Calculated properties

Q: What does DFT-PBEsol give for HfZrGe2O8 (P-4m2) (in the HfZrTi2O8 lattice)?
A: The theoretical band gap is 2.8 eV.

Q: What does DFT-PBE give for antiperovskite tetracobalt nitride ([001]–[110] shear strain: +1.12%)?
A: The theoretical band gap is 0.0 eV.

Task: estimate the DFT-r2SCAN result for SnSi2Ge3 (P3m1) (-2.4% biaxial strain in the (11-20) plane, other dimensions held).
Answer: theoretical band gap 0.0 eV

Q: What does optB88-vdW give for SnPt2Te6 (P-3m1) (under uniaxial strain of -0.8% in the [0001] direction)?
A: The theoretical band gap is 0.0 eV.